Relaxed structures from a DFT study of interstitial B at the Si core of the Frank partial of vacancy type in SiC (P63mc)

They can include metastable forms and reference structures, such as a clean host or a free molecule. Learned potentials proposed many of the starting structures, and made any amorphous part.

The defect in the dipole's cell (BC360Si360, charge -3), relaxed in r2SCAN:
721
Lattice="15.9459 -19.0004 0.0069 16.0182 19.0004 0.1043 0 0 12.3107" pbc="T T T"
C 15.935 -9.074 0.031
C 14.194 -6.486 0.045
C 19.474 -6.558 0.061
Si 15.981 -5.932 0.058
Si 21.233 -5.872 0.063
C 16.025 -4.062 0.085
C 21.235 -4.02 0.085
C 10.708 -3.708 0.06
Si 17.793 -3.442 0.084
Si 12.547 -3.338 0.088
Si 28.229 -2.377 0.096
C 17.86 -1.569 0.104
C 23.058 -1.513 0.138
Si 16.127 -0.939 0.122
Si 21.325 -0.933 0.124
C 16.119 0.926 0.134
Si 19.571 1.54 0.135
C 8.986 2.862 0.113
C 24.699 3.15 0.104
C 14.29 3.407 0.138
C 19.497 3.412 0.11
Si 10.73 3.745 0.141
Si 21.268 3.956 0.1
Si 16.032 4.05 0.119
C 26.599 5.335 0.109
C 10.686 5.602 0.107
Si 7.117 5.745 0.064
C 21.281 5.831 0.089
C 16.008 5.924 0.102
Si 12.455 6.375 0.106
Si 17.773 6.56 0.093
C 7.128 7.65 0.064
C 12.466 8.251 0.091
Si 10.658 8.689 0.083
Si 15.992 9.07 0.084
C 10.661 10.565 0.068
C 12.685 -1.513 0.162
Si 10.977 -0.872 0.217
C 28.269 -0.431 0.164
C 21.324 0.91 0.153
Si 14.387 1.547 0.17
C 11.037 0.916 0.274
Si 9.218 1.021 0.387
Si 6.355 0.226 1.226
C 8 -3.322 1.407
Si 4.462 -2.313 1.428
C 4.502 -0.363 1.357
C 16.791 -16.761 1.49
C 18.62 -14.206 1.527
C 13.235 -14.035 1.518
Si 15.029 -13.494 1.525
C 15.044 -11.57 1.548
C 9.724 -11.076 1.537
Si 13.287 -10.819 1.545
C 7.944 -8.385 1.509
Si 11.515 -8.146 1.544
C 6.168 -5.679 1.481
Si 7.971 -5.229 1.466
C 2.642 -2.912 1.462
Si 0.808 0.309 1.462
C 25.309 0.427 1.532
C 6.351 2.281 1.481
Si 2.663 2.871 1.48
Si 20.405 -13.522 1.55
C 20.402 -11.594 1.575
Si 18.608 -11.001 1.564
C 18.597 -9.103 1.579
C 13.267 -8.925 1.559
C 23.925 -8.75 1.602
Si 16.829 -8.46 1.575
Si 22.119 -8.308 1.594
C 16.84 -6.572 1.595
C 22.116 -6.447 1.604
C 11.519 -6.263 1.556
Si 18.608 -5.941 1.601
Si 13.339 -5.832 1.586
Si 23.872 -5.716 1.609
C 18.634 -4.072 1.622
C 13.394 -3.983 1.623
C 23.848 -3.912 1.621
Si 15.18 -3.42 1.628
Si 20.39 -3.413 1.62
Si 9.817 -3.013 1.602
Si 25.489 -2.961 1.602
C 29.16 -2.996 1.632
C 20.45 -1.554 1.649
Si 24.202 -1.093 1.582
Si 18.711 -0.942 1.65
C 30.951 -0.323 1.603
Si 27.24 0.481 1.555
C 27.372 2.523 1.591
Si 29.184 3.013 1.598
Si 8.035 3.306 1.628
Si 23.877 3.793 1.628
Si 18.643 4.045 1.646
C 8.029 5.215 1.615
C 23.927 5.655 1.629
C 13.368 5.837 1.647
C 18.639 5.924 1.633
Si 25.746 6.026 1.638
Si 9.776 6.098 1.639
Si 15.124 6.532 1.639
Si 20.419 6.491 1.625
C 9.798 7.979 1.625
Si 7.983 8.377 1.604
C 15.121 8.416 1.625
C 20.417 8.381 1.617
Si 23.99 8.722 1.624
Si 13.326 8.942 1.626
Si 18.657 9.065 1.618
C 13.317 10.837 1.613
C 18.645 10.965 1.607
Si 11.506 11.315 1.602
Si 22.203 11.409 1.606
Si 16.861 11.622 1.608
C 11.492 13.229 1.591
C 16.851 13.541 1.598
Si 13.231 14.069 1.611
Si 18.643 14.164 1.587
Si 14.996 16.733 1.596
C 15.267 -1.556 1.662
Si 13.545 -0.917 1.696
C 13.558 0.924 1.72
C 18.675 0.923 1.653
Si 16.949 1.557 1.668
C 11.674 3.319 1.69
C 16.889 3.435 1.658
C 22.088 3.35 1.657
Si 13.406 3.987 1.673
C 9.948 -1.181 1.787
Si 11.823 1.505 1.785
Si 22.175 1.492 1.779
C 8.763 -0.073 2.037
C 7.286 -0.565 2.609
Si 7.183 -2.515 2.902
Si 3.574 0.298 2.934
C 14.046 -16.7 3.037
Si 15.87 -16.109 3.034
Si 8.848 -7.852 3.047
C 8.834 -5.951 3.023
Si 5.316 -4.955 3.014
C 5.354 -3.01 2.975
C 1.743 -0.334 2.984
Si 24.429 1.253 3.045
C 3.592 2.231 3.01
Si 5.404 2.904 3.03
C 15.915 -14.178 3.061
Si 17.71 -13.563 3.07
Si 12.377 -13.305 3.062
C 17.718 -11.642 3.096
C 12.383 -11.382 3.078
Si 15.941 -10.974 3.092
Si 21.265 -10.888 3.121
Si 10.635 -10.567 3.075
C 15.935 -9.077 3.108
C 21.252 -9.003 3.128
C 10.603 -8.672 3.079
Si 14.178 -8.367 3.103
Si 19.474 -8.438 3.122
Si 24.8 -8.04 3.146
C 19.479 -6.553 3.138
C 14.193 -6.488 3.123
Si 15.98 -5.932 3.136
Si 21.239 -5.867 3.142
Si 10.661 -5.573 3.094
Si 26.521 -5.251 3.145
C 10.708 -3.708 3.137
Si 22.994 -3.313 3.146
C 26.49 -3.328 3.149
Si 28.174 -2.348 3.138
C 28.082 -0.281 3.138
Si 29.97 0.339 3.128
Si 26.54 3.303 3.147
C 5.385 4.867 3.081
Si 7.117 5.745 3.142
C 7.128 7.65 3.141
C 10.666 10.562 3.145
C 21.305 10.84 3.146
C 15.978 10.967 3.15
Si 19.541 11.576 3.144
C 14.161 13.466 3.147
C 19.536 13.497 3.128
Si 15.936 14.173 3.137
C 15.929 16.099 3.13
Si 17.741 16.74 3.107
C 24.804 -6.178 3.15
C 16.022 -4.063 3.163
C 21.248 -4.006 3.155
Si 17.788 -3.442 3.163
Si 12.547 -3.337 3.166
C 17.849 -1.571 3.185
C 12.685 -1.511 3.239
C 23.14 -1.419 3.15
Si 16.12 -0.937 3.201
Si 21.337 -0.914 3.178
C 16.103 0.927 3.211
C 21.189 0.907 3.222
Si 14.377 1.548 3.247
Si 19.495 1.543 3.206
C 8.986 2.862 3.191
C 24.7 3.086 3.151
C 14.284 3.407 3.215
C 19.475 3.418 3.189
Si 10.73 3.745 3.219
Si 21.242 3.977 3.185
Si 16.026 4.052 3.197
C 26.599 5.247 3.162
C 10.687 5.602 3.185
C 21.269 5.846 3.169
C 16.006 5.925 3.179
Si 23.073 6.318 3.165
Si 12.457 6.373 3.184
Si 17.77 6.562 3.171
C 12.468 8.247 3.168
C 23.072 8.201 3.162
C 17.768 8.454 3.159
Si 10.661 8.685 3.161
Si 21.32 8.945 3.156
Si 15.992 9.069 3.161
Si 14.177 11.541 3.152
Si 10.977 -0.871 3.295
C 11.039 0.917 3.351
Si 9.22 1.022 3.465
Si 6.358 0.225 4.304
C 4.507 -0.363 4.434
Si 7.972 -5.229 4.544
C 8.001 -3.321 4.485
C 2.646 -2.913 4.537
Si 4.465 -2.313 4.505
Si 0.796 0.312 4.531
C 16.788 -16.761 4.567
C 18.619 -14.207 4.605
C 13.233 -14.042 4.599
Si 15.027 -13.497 4.604
Si 20.405 -13.523 4.628
C 15.042 -11.574 4.626
C 9.728 -11.101 4.607
Si 18.607 -11.001 4.641
Si 13.283 -10.827 4.621
C 13.266 -8.93 4.634
C 7.946 -8.389 4.586
Si 11.516 -8.145 4.62
C 11.52 -6.262 4.633
C 6.169 -5.68 4.559
C 6.351 2.282 4.559
Si 2.663 2.87 4.558
C 20.402 -11.594 4.652
C 18.597 -9.102 4.656
C 23.925 -8.755 4.681
Si 16.83 -8.461 4.652
Si 22.12 -8.307 4.671
C 16.841 -6.572 4.672
C 22.117 -6.444 4.681
Si 18.61 -5.94 4.679
Si 13.338 -5.832 4.663
Si 23.869 -5.706 4.685
C 18.638 -4.071 4.697
C 13.393 -3.982 4.701
C 23.839 -3.892 4.689
Si 15.177 -3.419 4.706
Si 20.394 -3.411 4.696
Si 9.818 -3.013 4.68
Si 25.486 -2.952 4.688
C 29.124 -2.951 4.679
C 15.262 -1.555 4.741
C 20.466 -1.558 4.709
Si 24.198 -1.074 4.69
Si 18.714 -0.941 4.72
C 30.911 -0.319 4.662
C 25.233 0.476 4.677
Si 27.169 0.511 4.678
C 18.635 0.92 4.732
Si 22.138 1.477 4.742
Si 16.925 1.557 4.75
C 27.368 2.512 4.69
Si 29.182 3.01 4.688
Si 8.036 3.306 4.705
C 16.878 3.436 4.738
C 22.077 3.352 4.714
Si 23.874 3.758 4.7
Si 18.631 4.049 4.724
C 8.029 5.215 4.693
C 23.928 5.629 4.698
C 13.369 5.837 4.726
C 18.633 5.927 4.712
Si 25.75 5.987 4.703
Si 9.777 6.098 4.717
Si 15.125 6.531 4.718
Si 20.413 6.499 4.705
C 9.799 7.979 4.703
Si 7.983 8.373 4.683
C 15.122 8.415 4.704
C 20.414 8.385 4.696
Si 23.992 8.716 4.698
Si 13.328 8.936 4.704
Si 18.655 9.067 4.697
C 13.319 10.829 4.69
C 18.645 10.965 4.685
Si 11.51 11.304 4.686
Si 22.204 11.407 4.683
Si 16.861 11.621 4.686
C 11.499 13.215 4.68
C 16.854 13.539 4.674
Si 13.225 14.078 4.678
Si 18.646 14.163 4.664
Si 14.982 16.741 4.662
Si 13.542 -0.916 4.775
C 13.557 0.925 4.802
C 11.673 3.319 4.769
Si 13.406 3.987 4.753
C 9.949 -1.181 4.865
Si 11.822 1.505 4.865
C 8.764 -0.072 5.115
C 7.287 -0.565 5.686
Si 7.184 -2.515 5.98
C 1.742 -0.334 6.049
Si 3.574 0.298 6.005
C 14.046 -16.7 6.12
Si 15.87 -16.11 6.115
C 15.915 -14.179 6.139
Si 17.71 -13.563 6.147
Si 12.376 -13.306 6.143
Si 10.634 -10.567 6.144
Si 8.848 -7.852 6.123
C 8.834 -5.951 6.1
Si 5.316 -4.955 6.091
C 5.354 -3.01 6.053
C 3.592 2.231 6.087
Si 5.404 2.904 6.107
C 17.718 -11.642 6.173
C 12.383 -11.382 6.158
Si 15.941 -10.975 6.168
Si 21.265 -10.888 6.199
C 15.935 -9.077 6.184
C 21.252 -9.003 6.205
C 10.603 -8.672 6.151
Si 14.178 -8.367 6.177
Si 19.474 -8.438 6.2
Si 24.8 -8.04 6.222
C 19.478 -6.553 6.216
C 14.193 -6.488 6.198
C 24.803 -6.178 6.219
Si 15.98 -5.932 6.212
Si 21.239 -5.867 6.222
Si 10.661 -5.573 6.171
Si 26.521 -5.25 6.229
C 16.022 -4.063 6.239
C 21.248 -4.006 6.231
C 10.708 -3.708 6.215
Si 17.788 -3.442 6.239
Si 12.547 -3.337 6.244
Si 22.993 -3.312 6.233
C 26.489 -3.328 6.225
Si 28.172 -2.348 6.222
C 23.138 -1.417 6.236
Si 21.334 -0.913 6.241
C 28.078 -0.282 6.215
Si 29.967 0.339 6.209
C 21.171 0.906 6.235
C 24.697 3.086 6.242
Si 26.536 3.3 6.24
Si 21.24 3.978 6.244
C 5.385 4.867 6.159
C 26.598 5.245 6.24
Si 7.117 5.745 6.22
C 21.268 5.847 6.242
Si 23.072 6.317 6.234
C 7.128 7.649 6.219
C 12.468 8.247 6.247
C 23.072 8.201 6.233
C 17.768 8.455 6.239
Si 10.661 8.685 6.241
Si 21.32 8.945 6.233
Si 15.992 9.069 6.24
C 10.665 10.562 6.227
C 21.305 10.84 6.224
C 15.978 10.967 6.227
Si 14.177 11.541 6.224
Si 19.541 11.576 6.222
C 14.161 13.466 6.21
C 19.536 13.497 6.205
Si 15.936 14.172 6.208
C 15.929 16.098 6.191
Si 17.74 16.739 6.177
C 17.849 -1.571 6.256
C 12.685 -1.511 6.319
Si 16.119 -0.937 6.278
C 16.102 0.927 6.301
Si 24.398 1.253 6.301
Si 14.377 1.548 6.332
Si 19.486 1.544 6.259
C 8.986 2.862 6.27
C 14.284 3.407 6.296
C 19.472 3.419 6.259
Si 10.73 3.745 6.298
Si 16.026 4.052 6.279
C 10.687 5.602 6.263
C 16.006 5.925 6.26
Si 12.457 6.373 6.263
Si 17.77 6.562 6.252
Si 10.977 -0.871 6.374
C 11.039 0.917 6.432
Si 9.22 1.022 6.544
Si 6.356 0.226 7.381
C 4.502 -0.363 7.51
C 16.79 -16.761 7.645
C 6.168 -5.679 7.637
Si 7.971 -5.229 7.621
C 8 -3.322 7.563
C 2.641 -2.912 7.613
Si 4.462 -2.313 7.582
Si 0.807 0.309 7.599
C 6.351 2.281 7.636
Si 2.663 2.87 7.636
C 18.62 -14.206 7.682
C 13.235 -14.036 7.679
Si 15.029 -13.495 7.683
Si 20.405 -13.523 7.705
C 15.044 -11.571 7.703
C 20.402 -11.594 7.729
C 9.724 -11.076 7.676
Si 18.607 -11.001 7.718
Si 13.287 -10.82 7.697
C 18.597 -9.103 7.732
C 13.267 -8.925 7.709
Si 16.829 -8.46 7.729
C 7.944 -8.385 7.662
Si 22.119 -8.307 7.749
Si 11.515 -8.146 7.696
C 16.84 -6.572 7.748
C 11.519 -6.262 7.71
Si 13.339 -5.832 7.739
C 29.16 -2.997 7.725
C 30.949 -0.324 7.72
Si 22.168 1.488 7.671
C 16.851 13.541 7.749
Si 13.231 14.069 7.744
Si 18.643 14.164 7.741
Si 14.995 16.732 7.728
C 23.925 -8.75 7.76
C 22.116 -6.446 7.758
Si 18.608 -5.941 7.757
Si 23.871 -5.714 7.76
C 18.634 -4.072 7.772
C 13.394 -3.983 7.779
C 23.847 -3.91 7.757
Si 15.18 -3.42 7.784
Si 20.389 -3.413 7.772
Si 9.817 -3.013 7.758
Si 25.486 -2.957 7.773
C 15.267 -1.556 7.821
C 20.447 -1.556 7.769
Si 24.196 -1.086 7.8
Si 18.709 -0.942 7.791
C 25.299 0.434 7.829
Si 27.233 0.482 7.804
C 18.666 0.922 7.815
Si 16.945 1.557 7.835
C 27.371 2.522 7.789
Si 29.183 3.012 7.776
Si 8.036 3.306 7.783
C 11.674 3.319 7.848
C 16.887 3.435 7.818
C 22.083 3.351 7.769
Si 23.873 3.79 7.77
Si 13.406 3.987 7.833
Si 18.641 4.046 7.802
C 8.029 5.215 7.77
C 23.926 5.653 7.769
C 13.369 5.837 7.806
C 18.638 5.924 7.792
Si 25.744 6.025 7.768
Si 9.776 6.098 7.795
Si 15.124 6.532 7.798
Si 20.419 6.492 7.785
C 9.798 7.979 7.781
Si 7.983 8.377 7.761
C 15.121 8.416 7.783
C 20.417 8.381 7.776
Si 23.99 8.722 7.772
Si 13.326 8.942 7.782
Si 18.657 9.065 7.776
C 13.317 10.837 7.767
C 18.645 10.965 7.763
Si 11.506 11.315 7.77
Si 22.203 11.409 7.761
Si 16.861 11.622 7.763
C 11.492 13.228 7.768
C 9.948 -1.181 7.943
Si 13.545 -0.917 7.855
C 13.559 0.924 7.886
Si 11.823 1.505 7.945
C 8.763 -0.072 8.193
C 7.285 -0.565 8.764
C 5.351 -3.009 9.13
Si 7.182 -2.515 9.057
C 1.74 -0.334 9.13
Si 3.571 0.298 9.085
C 14.047 -16.71 9.2
Si 15.868 -16.112 9.195
C 15.917 -14.177 9.217
Si 17.71 -13.563 9.225
Si 12.386 -13.278 9.219
C 12.392 -11.361 9.235
Si 15.944 -10.971 9.246
Si 10.635 -10.564 9.222
C 10.602 -8.669 9.23
Si 8.847 -7.851 9.201
C 8.833 -5.95 9.178
Si 10.661 -5.573 9.249
Si 5.315 -4.954 9.169
C 28.266 -0.433 9.189
C 3.592 2.232 9.164
Si 5.403 2.904 9.185
C 5.384 4.867 9.236
C 17.719 -11.642 9.25
Si 21.265 -10.887 9.277
C 15.935 -9.074 9.262
C 21.251 -9.003 9.283
Si 14.179 -8.364 9.255
Si 19.472 -8.44 9.278
Si 24.797 -8.027 9.306
C 19.474 -6.558 9.293
C 14.194 -6.486 9.276
C 24.798 -6.166 9.304
Si 15.981 -5.932 9.29
Si 21.233 -5.872 9.301
Si 26.5 -5.211 9.32
C 16.025 -4.062 9.318
C 21.234 -4.02 9.302
C 10.708 -3.708 9.293
Si 17.793 -3.442 9.318
Si 22.996 -3.36 9.312
Si 12.547 -3.338 9.322
C 26.517 -3.288 9.29
Si 28.228 -2.378 9.263
C 17.859 -1.57 9.338
C 23.056 -1.51 9.25
Si 21.322 -0.932 9.293
Si 30.012 0.313 9.269
C 21.308 0.911 9.292
Si 19.563 1.54 9.326
C 8.986 2.862 9.347
C 24.697 3.154 9.291
C 19.494 3.413 9.337
Si 26.541 3.431 9.303
Si 21.266 3.957 9.325
C 26.599 5.335 9.293
C 10.686 5.602 9.341
Si 7.117 5.745 9.297
C 21.28 5.832 9.323
C 16.008 5.925 9.338
Si 23.078 6.322 9.313
Si 12.455 6.375 9.34
Si 17.773 6.56 9.33
C 7.128 7.65 9.297
C 23.075 8.204 9.313
C 12.466 8.251 9.324
C 17.768 8.454 9.317
Si 10.658 8.689 9.318
Si 21.323 8.946 9.312
Si 15.992 9.07 9.318
C 10.661 10.565 9.305
C 21.305 10.84 9.302
C 15.978 10.969 9.305
Si 14.176 11.547 9.304
Si 19.54 11.577 9.299
C 14.159 13.473 9.291
C 19.534 13.498 9.283
Si 15.934 14.175 9.287
C 15.928 16.1 9.272
Si 17.738 16.741 9.256
C 12.685 -1.513 9.396
Si 16.127 -0.939 9.358
C 16.118 0.926 9.382
Si 14.387 1.547 9.412
C 14.29 3.407 9.374
Si 10.73 3.745 9.376
Si 16.032 4.051 9.357
Si 10.977 -0.872 9.451
C 11.037 0.916 9.509
Si 24.981 1.326 9.495
Si 9.219 1.021 9.622
Si 6.354 0.226 10.459
C 8 -3.322 10.641
C 4.501 -0.363 10.589
C 16.793 -16.762 10.723
C 7.944 -8.384 10.741
C 6.167 -5.679 10.714
Si 7.971 -5.228 10.699
C 2.64 -2.911 10.693
Si 4.461 -2.312 10.66
Si 0.805 0.31 10.686
C 6.35 2.282 10.714
Si 2.664 2.87 10.714
C 18.62 -14.206 10.76
C 13.243 -14.014 10.754
Si 15.031 -13.485 10.759
Si 20.405 -13.522 10.783
C 15.05 -11.563 10.781
C 20.402 -11.594 10.807
C 9.726 -11.074 10.762
Si 18.607 -11.002 10.796
Si 13.292 -10.812 10.776
C 18.596 -9.104 10.811
C 13.269 -8.92 10.789
C 23.924 -8.752 10.837
Si 16.829 -8.46 10.807
Si 22.121 -8.3 10.827
Si 11.514 -8.145 10.775
C 16.84 -6.571 10.827
C 22.119 -6.44 10.836
C 11.519 -6.262 10.789
Si 18.61 -5.941 10.834
Si 13.339 -5.833 10.818
Si 23.876 -5.646 10.84
C 23.854 -3.847 10.844
Si 9.817 -3.014 10.835
C 29.162 -2.981 10.834
Si 25.779 -2.487 10.841
Si 23.888 -1.087 10.849
Si 27.309 -0.348 10.833
C 30.945 -0.327 10.817
C 23.834 0.727 10.848
B 26.486 1.392 10.839
C 27.341 2.779 10.846
Si 29.171 3.029 10.843
C 8.028 5.215 10.848
Si 7.982 8.377 10.838
C 13.316 10.839 10.845
C 18.645 10.965 10.841
Si 11.505 11.319 10.841
Si 22.203 11.409 10.839
Si 16.86 11.623 10.841
C 11.494 13.23 10.835
C 16.85 13.542 10.829
Si 13.232 14.079 10.833
Si 18.642 14.165 10.819
Si 14.995 16.73 10.817
C 18.64 -4.07 10.853
C 13.394 -3.984 10.856
Si 15.18 -3.421 10.861
Si 20.402 -3.414 10.851
C 15.267 -1.557 10.897
C 20.474 -1.548 10.864
Si 13.545 -0.918 10.931
Si 18.729 -0.943 10.876
C 18.722 0.924 10.89
Si 22.153 1.445 10.87
Si 16.976 1.555 10.907
Si 8.035 3.306 10.861
C 11.675 3.319 10.924
C 22.108 3.314 10.867
C 16.897 3.432 10.894
Si 23.891 3.793 10.855
Si 13.407 3.988 10.909
Si 18.651 4.04 10.88
C 23.93 5.654 10.855
C 13.368 5.838 10.882
C 18.643 5.92 10.868
Si 25.75 6.03 10.858
Si 9.775 6.099 10.872
Si 15.124 6.533 10.874
Si 20.423 6.488 10.861
C 9.797 7.98 10.858
C 15.12 8.418 10.859
C 20.419 8.379 10.852
Si 23.991 8.723 10.853
Si 13.325 8.944 10.86
Si 18.658 9.065 10.852
C 9.947 -1.182 11.02
C 13.559 0.923 10.959
Si 11.823 1.505 11.021
C 8.762 -0.073 11.271
C 7.284 -0.566 11.842
Si 7.182 -2.515 12.135
Si 5.315 -4.954 12.247
C 5.351 -3.009 12.208
C 1.74 -0.334 12.214
Si 3.571 0.298 12.165
Si 24.991 1.325 12.185
C 3.592 2.232 12.243
C 14.047 -16.71 12.267
Si 15.868 -16.111 12.265
C 15.917 -14.177 12.293
Si 17.711 -13.563 12.303
Si 12.386 -13.278 12.296
C 17.719 -11.642 12.329
C 12.393 -11.361 12.311
Si 15.944 -10.971 12.325
Si 10.636 -10.564 12.307
C 10.602 -8.669 12.31
Si 14.179 -8.364 12.336
Si 8.847 -7.851 12.28
C 8.834 -5.95 12.256
Si 10.661 -5.573 12.327
Si 5.403 2.904 12.263
C 5.384 4.867 12.314
Si 17.738 16.741 12.339
Si 21.265 -10.887 12.354
C 21.251 -9.003 12.36
Si 19.472 -8.44 12.355
Si 24.797 -8.027 12.372
C 24.798 -6.166 12.375
Si 26.5 -5.211 12.362
Si 22.997 -3.362 12.378
C 26.518 -3.286 12.391
Si 30.013 0.314 12.379
Si 26.542 3.433 12.395
Si 23.078 6.323 12.397
C 23.075 8.205 12.393
C 17.768 8.453 12.392
Si 21.323 8.946 12.389
C 21.305 10.84 12.379
C 15.978 10.969 12.383
Si 14.176 11.547 12.383
Si 19.54 11.577 12.377
C 14.159 13.473 12.376
C 19.534 13.498 12.361
Si 15.934 14.175 12.368
C 15.928 16.1 12.36
